Simulation summary

| formula | case | theory | remark | result |
|---|---|---|---|---|
| short-circuited TiN(111)/Hf0.5Zr0.5O2(001)/TiN(111) capacitor with a polar Pca2_1 film and Ti-terminated electrodes | 8 cation planes thick, ordered alloy, rock-salt TiN strained to fit the film, abrupt single-domain model, polarization counted from cubic fluorite, with 1/6 O removed for each outermost cation at its top interface, at the top electrode | LDA on r²SCAN+rVV10 geometries | the same calculation in r2SCAN+rVV10 missed its lab check; a band edge is near the Fermi level in r2SCAN+rVV10, so carriers may spill into the film; includes any change in the interface's bonding | change in electron Schottky barrier height on polarization reversal (P away from minus toward the electrode) 0.38 eV |
| (001)-oriented polar orthorhombic Hf0.5Zr0.5O2 (space group Pca2_1) between short-circuited (110)-oriented molybdenum electrodes | 8 cation planes thick, ordered alloy, bcc Mo strained to fit the film, abrupt single-domain model, polarization counted from cubic fluorite, with Nb in place of all the outermost cations and 1/2 O added for each outermost cation at its top interface, at the bottom electrode | LDA on r²SCAN+rVV10 geometries | the same calculation in r2SCAN+rVV10 missed its lab check; includes any change in the interface's bonding | change in electron Schottky barrier height on polarization reversal (P away from minus toward the electrode) 0.20 eV |
| P4mm BaTiO3(001) slab between two RuO2-terminated SrRuO3(001) electrodes held at the same potential | 17 cation planes thick, ending in BaO, cubic perovskite SrRuO3 strained to fit the film, abrupt single-domain model, with Sr in place of all the outermost cations at its top interface, at the top electrode | RPBE on r²SCAN+rVV10 geometries | the same calculation in r2SCAN+rVV10 missed its lab check; sensitive to spin; a band edge may be pinned at the Fermi level; includes any change in the interface's bonding | change in electron Schottky barrier height on polarization reversal (P away from minus toward the electrode) 0.74 eV |
| a shorted capacitor of polar (Pca21) Hf0.5Zr0.5O2 (111) between Ru(0001) electrodes | 6 cation planes thick, ordered alloy, hcp Ru strained to fit the film, abrupt single-domain model, polarization counted from cubic fluorite, with Ta in place of all the outermost cations and 1/2 O added for each outermost cation at its top interface, at the bottom electrode | LDA on r²SCAN+rVV10 geometries | the same calculation in r2SCAN+rVV10 missed its lab check; includes any change in the interface's bonding | change in electron Schottky barrier height on polarization reversal (P away from minus toward the electrode) -0.32 eV |
| wurtzite-phase Al0.67Sc0.33N (0001) layer between two grounded Ti-terminated TiN (111) contacts | 8 cation planes thick, ordered alloy with zigzag chains of the rarer cation, at +2% biaxial strain, rock-salt TiN strained to fit the film, abrupt single-domain model | PBEsol on r²SCAN+rVV10 geometries | the same calculation in r2SCAN+rVV10 missed its lab check; a band edge may be pinned at the Fermi level; includes any change in the interface's bonding | change in electron Schottky barrier height on polarization reversal (P away from minus toward the electrode) -0.94 eV |
| w-Al0.67Sc0.33N(0001) capacitor with SrO-terminated SrMoO3(001) electrodes under short-circuit boundary conditions | 8 cation planes thick, ordered alloy with zigzag chains of the rarer cation, cubic perovskite SrMoO3 strained to fit the film, abrupt single-domain model | PBEsol on r²SCAN+rVV10 geometries | the same calculation in r2SCAN+rVV10 missed its lab check; an electrode reconstructed; sensitive to spin; carriers spilled into the film in r2SCAN+rVV10, so barriers and fields reflect a pinned band edge, not the interface; includes any change in the interface's bonding | change in electron Schottky barrier height on polarization reversal (P away from minus toward the electrode) 2.37 eV |
| a shorted capacitor of polar (Pca21) HfO2 (001) between Al(111) electrodes | 8 cation planes thick, fcc Al strained to fit the film, abrupt single-domain model, polarization counted from cubic fluorite | r²SCAN+rVV10 | this method missed its lab check; the electrode is strained by up to 7.3%; includes any change in the interface's bonding | change in electron Schottky barrier height on polarization reversal (P away from minus toward the electrode) -0.05 eV; change in electron barrier height on polarisation reversal (away from the electrode minus towards it, rescaled to a thick film) -0.05 eV; screening length λ_eff -0.004 angstrom |
| wurtzite-phase Al0.75Sc0.25N (0001) layer between two grounded Zr-terminated ZrN (111) contacts | single-domain film of 8 cation layers, zigzag-chain ordering of the minority cation, abrupt interfaces, rocksalt ZrN coherently strained to the film | r²SCAN+rVV10 | this method missed its lab check; a band edge is near the Fermi level in r2SCAN+rVV10, so carriers may spill into the film; includes any change in the interface's bonding | change in electron Schottky barrier height on polarization reversal (P away from minus toward the electrode) -1.21 eV; change in electron barrier height on polarisation reversal (away from the electrode minus towards it, rescaled to a thick film) -1.14 eV; screening length λ_eff -0.043 angstrom |
| (001)-oriented polar orthorhombic Hf0.5Zr0.5O2 (space group Pca2_1) between short-circuited (110)-oriented tungsten electrodes | t_FE = 10 cation layers, cation-ordered, W (bcc) strained to the FE, abrupt interfaces, single domain, P referenced to Fm-3m fluorite | r²SCAN+rVV10 | this method missed its lab check; includes any change in the interface's bonding | change in electron Schottky barrier height on polarization reversal (P away from minus toward the electrode) -0.37 eV; change in electron barrier height on polarisation reversal (away from the electrode minus towards it, rescaled to a thick film) -0.35 eV; screening length λ_eff -0.028 angstrom |
| a shorted capacitor of tetragonal (P4mm) BaTiO3 (001) between Ru-ended RuAl(001) electrodes | 17 cation planes thick, ending in BaO, CsCl-type RuAl strained to fit the film, abrupt single-domain model | r²SCAN+rVV10 | this method missed its lab check; the electrode is strained by up to 5.9%; carriers spilled into the film in r2SCAN+rVV10, so barriers and fields reflect a pinned band edge, not the interface; includes any change in the interface's bonding | change in electron Schottky barrier height on polarization reversal (P away from minus toward the electrode) 0.21 eV; change in electron barrier height on polarisation reversal (away from the electrode minus towards it, rescaled to a thick film) 0.23 eV; screening length λ_eff 0.030 angstrom |
| a shorted capacitor of wurtzite Ga0.67Sc0.33N (0001) between N-ended TaN(111) electrodes | 8 cation planes thick, ordered alloy with zigzag chains of the rarer cation, rock-salt TaN strained to fit the film, abrupt single-domain model | RPBE on r²SCAN+rVV10 geometries | the same calculation in r2SCAN+rVV10 missed its lab check; the electrode is strained by up to 6.5%; an electrode reconstructed; includes any change in the interface's bonding | change in electron Schottky barrier height on polarization reversal (P away from minus toward the electrode) 0.32 eV |
| short-circuited Ir(111)/Hf0.5Zr0.5O2(111)/Ir(111) capacitor with the film in the ferroelectric Pca2_1 phase | 6-cation-layer film, cation-ordered, fcc Ir electrodes strained to the film's lattice, monodomain, sharp interfaces, polarization referenced to the cubic fluorite phase | LDA on r²SCAN+rVV10 geometries | the same calculation in r2SCAN+rVV10 missed its lab check; includes any change in the interface's bonding | change in electron Schottky barrier height on polarization reversal (P away from minus toward the electrode) -0.12 eV |
| ferroelectric t-PbTiO3(001) (P4mm) between (001)-oriented platinum plates with no voltage across them | 17 cation planes thick, ending in TiO2, fcc Pt strained to fit the film, abrupt single-domain model, with Hf in place of all the outermost cations at its top interface, at the bottom electrode | PBEsol with a finer k-mesh on r²SCAN+rVV10 geometries | the same calculation in r2SCAN+rVV10 missed its lab check; a band edge may be pinned at the Fermi level; includes any change in the interface's bonding | change in electron Schottky barrier height on polarization reversal (P away from minus toward the electrode) 0.55 eV |
| P4mm PbTiO3(001) slab between two SrO-terminated SrRuO3(001) electrodes held at the same potential | 17 cation planes thick, ending in TiO2, cubic perovskite SrRuO3 strained to fit the film, abrupt single-domain model, with Sn in place of all the outermost cations at its top interface, at the bottom electrode | spin-polarized r²SCAN+rVV10 on geometries relaxed without spin | the same calculation in r2SCAN+rVV10 missed its lab check; sensitive to spin; a band edge is near the Fermi level in r2SCAN+rVV10, so carriers may spill into the film; carriers spilled into the film in r2SCAN+rVV10, so barriers and fields reflect a pinned band edge, not the interface; includes any change in the interface's bonding | change in electron Schottky barrier height on polarization reversal (P away from minus toward the electrode) 1.33 eV |
| short-circuited HfN(111)/ZrO2(001)/HfN(111) capacitor with a polar Pca2_1 film and Hf-terminated electrodes | 8 cation layers thick, HfN (NaCl structure) strained to the film's in-plane lattice, single-domain state, abrupt interfaces, polarization zero at cubic fluorite | RPBE on r²SCAN+rVV10 geometries | the same calculation in r2SCAN+rVV10 missed its lab check; a band edge is near the Fermi level in r2SCAN+rVV10, so carriers may spill into the film; includes any change in the interface's bonding | change in electron Schottky barrier height on polarization reversal (P away from minus toward the electrode) 0.64 eV |
| w-GaN(0001) capacitor (W(110) electrodes, shorted, V = 0) | 8 cation planes thick, bcc W strained to fit the film, single domain | r²SCAN+rVV10 | this method missed its lab check; an interface reacted; a band edge is near the Fermi level in r2SCAN+rVV10, so carriers may spill into the film; includes any change in the interface's bonding | change in electron Schottky barrier height on polarization reversal (P away from minus toward the electrode) -1.07 eV; change in electron barrier height on polarisation reversal (away from the electrode minus towards it, rescaled to a thick film) -1.02 eV; screening length λ_eff -0.034 angstrom |
| short-circuited Pt(111)/HfO2(111)/Pt(111) capacitor with the film in the ferroelectric Pca2_1 phase | 6 cation monolayers, single-domain state, abrupt contacts to face-centred cubic Pt strained onto the film, P defined relative to centrosymmetric cubic fluorite | PBEsol with a finer k-mesh on r²SCAN+rVV10 geometries | the same calculation in r2SCAN+rVV10 missed its lab check; an electrode reconstructed; includes any change in the interface's bonding | change in electron Schottky barrier height on polarization reversal (P away from minus toward the electrode) -0.12 eV |
| a shorted capacitor of wurtzite AlN (0001) between Ir(001) electrodes | 8 cation planes thick, fcc Ir strained to fit the film, abrupt single-domain model | TASK on r²SCAN+rVV10 geometries | the same calculation in r2SCAN+rVV10 missed its lab check; includes any change in the interface's bonding | change in electron Schottky barrier height on polarization reversal (P away from minus toward the electrode) -0.59 eV |
| a shorted capacitor of wurtzite GaN (0001) between Hf(0001) electrodes | 8 cation planes thick, hcp Hf strained to fit the film, single domain | LDA on r²SCAN+rVV10 geometries | the same calculation in r2SCAN+rVV10 missed its lab check; an interface reacted; includes any change in the interface's bonding | change in electron Schottky barrier height on polarization reversal (P away from minus toward the electrode) -1.13 eV |
| polar o-phase (Pca21) HfO2(001) with IrAl(110) top and bottom contacts shorted together | film: 8 cation layers, single domain, electrodes: CsCl-type IrAl strained to film, interfaces: abrupt, polarization reference: cubic fluorite | PBEsol on r²SCAN+rVV10 geometries | the same calculation in r2SCAN+rVV10 missed its lab check; sensitive to the k-mesh; includes any change in the interface's bonding | change in electron Schottky barrier height on polarization reversal (P away from minus toward the electrode) -0.01 eV |
| polar o-phase (Pca21) ZrO2(001) with CoAl(110) top and bottom contacts shorted together | film: 8 cation layers, single domain, electrodes: CsCl-type CoAl strained to film, interfaces: abrupt, polarization reference: cubic fluorite | spin-polarized r²SCAN+rVV10 on geometries relaxed without spin | the same calculation in r2SCAN+rVV10 missed its lab check; the electrode is strained by up to 6.5%; sensitive to spin; includes any change in the interface's bonding | change in electron Schottky barrier height on polarization reversal (P away from minus toward the electrode) -0.88 eV |
| a shorted capacitor of tetragonal (P4mm) PbTiO3 (001) between Ir-ended IrAl(001) electrodes | 16 cation planes thick, ending in TiO2 below and PbO above, CsCl-type IrAl strained to fit the film, abrupt single-domain model, at the top electrode | RPBE on r²SCAN+rVV10 geometries | the same calculation in r2SCAN+rVV10 missed its lab check; the electrode is strained by up to 8.3%; carriers spilled into the film in r2SCAN+rVV10, so barriers and fields reflect a pinned band edge, not the interface; includes any change in the interface's bonding | change in electron Schottky barrier height on polarization reversal (P away from minus toward the electrode) -0.05 eV |
| a shorted capacitor of polar (Pca21) ZrO2 (111) between Cu(111) electrodes | 6 cation planes thick, fcc Cu strained to fit the film, abrupt single-domain model, polarization counted from cubic fluorite | LDA on r²SCAN+rVV10 geometries | the same calculation in r2SCAN+rVV10 missed its lab check; the electrode is strained by up to 5.3%; includes any change in the interface's bonding | change in electron Schottky barrier height on polarization reversal (P away from minus toward the electrode) 0.15 eV |
| a shorted capacitor of wurtzite Al0.67Sc0.33N (0001) between Mo(110) electrodes | 8 cation planes thick, ordered alloy with zigzag chains of the rarer cation, bcc Mo strained to fit the film, abrupt single-domain model, with 2/3 N added for each outermost cation at its top interface, at the top electrode | LDA on r²SCAN+rVV10 geometries | the same calculation in r2SCAN+rVV10 missed its lab check; an electrode reconstructed; includes any change in the interface's bonding | change in electron Schottky barrier height on polarization reversal (P away from minus toward the electrode) 0.12 eV |